Simulation summary

With r²SCAN+rVV10, we obtain for the reaction O-H* + Sb(NMe2)3 → O-Sb(NMe2)2* + HNMe2 (first ligand exchange) on hydroxylated (-111) surface of monoclinic HfO2, bearing 2.3 terminal and 2.3 bridging OH groups per square nanometre (1.31 nm² surface cell) (remark: this method missed its lab check on barriers; the barrier may be largely the molecule's release from another site) an Ea from the adsorbed state of 0.34 eV, a ΔETS with reactants at infinite separation as reference of -1.42 eV, a backward barrier from the adsorbed products of 0.54 eV and a max(Ej − Ei) over all states i and later states j of the reaction path, including the desorbed state of 0.34 eV. Calculations on a Ga atom (neighbours O at 1.79, 1.83 and 1.87 Å; H at 1.64 Å; nearest metal Ga at 3.04 Å; 1.64 Å from the defect) at an O vacancy holding one H (charge +1; as H on metal; the missing O was bonded to 1 In and 2 Ga; nearest metals Ga at 1.7 Å, Ga at 1.8 Å, In at 2.6 Å, Ga at 3.3 Å and In at 3.7 Å) in non-crystalline In-Ga oxide of metal composition In:Ga = 1:5 with r²SCAN (remark: such values missed their lab check; a learned potential made the glass; the sign means little, as η is near 1) yield a C_Q (e²qQ/h) of ⁷¹Ga of -11.4 MHz and an electric field gradient asymmetry parameter of 0.98. Calculations on interstitial O atom in the vicinity of the a-ZrO2/a-Al2O3 interface (distance to interface 1 = 2.7 Å, in a-ZrO2, local coordination 1 Al + 1 O at q = +2, 3 Al at q = -2) with TASK (remark: one site in one model; includes a wider rearrangement of the stack; the defect moves or rebonds away from this site; its depth differs with its charge; the same calculation in HSE06 missed its lab check) yield a Hubbard U of the defect level, U_eff, with q = +1 as the middle charge state of 0.73 eV. With r²SCAN ΔSCF, we obtain for a Ga atom (with a share of the trapped electrons; neighbours O at 1.83, 1.94 and 1.98 Å; nearest metal In at 2.70 Å; 3.02 Å from the defect) at an O vacancy holding one H (charge -1; as H on metal; the missing O was bonded to 2 In, 1 Ga and 1 Zn; nearest metals In at 2.0 Å, In at 2.2 Å, Zn at 2.5 Å, Ga at 3.0 Å and Zn at 3.1 Å) in a-In–Ga–Zn–O with cation ratio In:Ga:Zn = 2:1:3 (remark: not checked against measurements; a learned potential made the glass; metals trap two of the electrons, and in HSE06 such forms are almost never as stable as charge +1; without the cell's charged background, about 0.2 eV higher per unit of positive charge) a Ga 2p core-level binding energy shift relative to the Ga average in the defect-free film of -0.39 eV. Calculations on CO on bare (unpassivated) zincblende ZnS(110) (molecular adsorbate, areal density 0.82 nm⁻²) with rev-vdW-DF2//r²SCAN+rVV10 (remark: the same calculation in r2SCAN+rVV10 missed its lab check) yield an energy of adsorption, negative when adsorption is favorable of -0.40 eV. Calculations on a C atom (bonded to 3 H and Si; one of 2 alike) of intact adsorbed SiMe2(NMe2)2 on adsorbate-free Al(111) (coverage 0.91 × 10¹⁴ cm⁻²) with RPBE ΔSCF on r²SCAN+rVV10 geometries (remark: its lab check passed, but had no case like this; the hole is probably overscreened in this small cell) yield a C 1s binding energy (referenced to the Fermi level, calibrated to one measured line) of 285.04 eV. With ωB97M-V//r²SCAN+rVV10, we obtain for the ligand transfer F* + SiCl(CH3)3 → Cl* + SiF(CH3)3, which hands Cl to a top Si atom (originally bonded to 3 O and 1 F) on F-covered amorphous SiO2 (4.1 F atoms/nm²) (1.45 nm² surface cell) (remark: r2SCAN+rVV10 missed its lab check on barriers; one patch of a glass that a learned potential made; the surface is metastable, as it has a lower form) an Ea from the adsorbed state of 1.76 eV, a saddle-point energy relative to the separated reactants of 1.32 eV, a backward barrier from the adsorbed product state of 1.43 eV and a largest cumulative energy rise from any state to a later one on the reaction and desorption pathway of 1.76 eV. Calculations on aluminum-site magnesium neighboring an oxygen vacancy defect in rhombohedral perovskite LaAlO3 (charge -1, atom: Mg with 5 O at 1.98 to 2.01 Å, part of the defect) with r²SCAN ΔSCF (remark: such values missed their lab check, which had only other elements; the frozen core may make Mg's shifts 10 to 20% too large) yield a Mg 2p core-level shift with respect to Mg_Al in the -1 charge state of -0.10 eV, an initial-state Mg 2p binding-energy shift with respect to the Mg_Al defect with charge -1 of 0.21 eV and a final-state component of the Mg 2p CLS (vs. Mg_Al with q = -1) of -0.31 eV. With HSE, we obtain for titanium-site iridium in rutile (TiO2) (charge 0, spin 1/2, about C2h symmetry, nucleus: O with 3 Ti at 1.94 to 1.98 Å, 4.57 Å from the atom with the most spin, mean of 4 alike) a ¹⁷O isotropic hyperfine coupling constant of -0.18 MHz, an electron–nuclear dipolar coupling constant T for ¹⁷O (A∥ = A_iso + 2T) of -0.42 MHz, a ¹⁷O quadrupole coupling constant of 1.68 MHz, an asymmetry parameter η of 0.87, a N↑ − N↓ in the atom's Voronoi cell of 0.002 electrons and a p-orbital spin population in the atom's PAW sphere of 0.002 electrons. With GGA-PBEsol, we obtain for N diffusion along the Σ11 (113)[1-10] symmetric tilt grain boundary in fcc Ag (remark: the same calculation in r2SCAN missed its lab check) a N interstitial migration barrier along [1-10] of 0.79 eV and a N interstitial migration barrier along [33-2] of 0.94 eV. With r²SCAN+rVV10, we obtain for lanthanum- and chlorine-doped tetragonal Hf0.5Zr0.5O2 (space group P42/nmc) with La on 6.25% of the cation sites and Cl on 3.12% of the anion sites (0 GPa, Hf15Zr15La2O62Cl2 quasirandom supercell, single configuration) (remark: the tetragonal cell is distorted, and is tetragonal only on average) an ECN(La) of 7.3, an average bond length of La of 2.429 Å, an ECN(Hf) of 6.6, an average bond length of Hf of 2.140 Å, an ECN(Zr) of 6.4 and an average bond length of Zr of 2.144 Å. With transition-state theory with Eckart tunneling on ωB97M-V//ωB97X-D3(BJ), we obtain for the gas-phase protolysis Al(C2H5)2(NH2) + NH3 → Al(C2H5)(NH2)2 + C2H6 (remark: this method missed its lab check on rates) a log10 of the high-pressure-limit rate constant (cm³ molecule⁻¹ s⁻¹) at 100 °C of -17.5, a log10 of the high-pressure-limit rate constant (cm³ molecule⁻¹ s⁻¹) at 200 °C of -16.6, a log10 of the high-pressure-limit rate constant (cm³ molecule⁻¹ s⁻¹) at 300 °C of -15.9 and a log10 of the high-pressure-limit rate constant (cm³ molecule⁻¹ s⁻¹) at 400 °C of -15.4. With transition-state theory with Eckart tunneling on PW6B95-D3(BJ)//ωB97X-D3(BJ), we obtain for the gas-phase reaction Pt(CH3)2(cod) + AlI3 → Pt(CH3)I(cod) + Al(CH3)I2 (cod: 1,5-cyclooctadiene) (remark: not checked against measurements; part of the path wasn't followed, so the barrier may be higher; overstated, as the saddle lies below the reactants) a log10 of the high-pressure-limit rate constant (cm³ molecule⁻¹ s⁻¹) at 100 °C of -9.8, a log10 of the high-pressure-limit rate constant (cm³ molecule⁻¹ s⁻¹) at 200 °C of -9.8, a log10 of the high-pressure-limit rate constant (cm³ molecule⁻¹ s⁻¹) at 300 °C of -10.1 and a log10 of the high-pressure-limit rate constant (cm³ molecule⁻¹ s⁻¹) at 400 °C of -10.9. With TASK, we obtain for W on Ga's site near the interface of amorphous Al2O3 on β-Ga2O3(-201) (0.3 Å inside β-phase Ga2O3 from interface #1) (remark: one site in one model; shallow levels aren't counted) a favoured charge state q at EF = E_VBM of β-Ga2O3 of 3 e and a favoured charge state q at EF = E_CBM of β-Ga2O3 of 1 e. Calculations on the decomposition of chemisorbed or physisorbed CH3N(CH2)CH2CH2N(CH3)CH3 to surface-bound CH3N(CH3)CH2CH2N(CH2)CH2 and H on Co/Si-terminated CoSi2(110) with harmonic transition-state theory on r²SCAN+rVV10//rev-vdW-DF2 (remark: the same calculation in rev-vdW-DF2 missed its lab check on barriers; the barrier may be too low, as DFT didn't follow the whole path) yield a log10(k1/s⁻¹), forward step, T = 200 °C of 3.4, a log10(k1/s⁻¹), forward step, T = 300 °C of 5.0, a log10(k1/s⁻¹), forward step, T = 400 °C of 6.2 and a log10 of the backward rate constant in site⁻¹ s⁻¹ at 300 °C and unit coverages of 4.4. Calculations on Ti2AlN (P6_3/mmc) (MAX phase, [1-100] shear in the (0001) plane with the other five stress components relaxed) with r²SCAN yield an effective elastic constant of the slowest sound wave at shear strain γ = 12.2% of 9.1 GPa.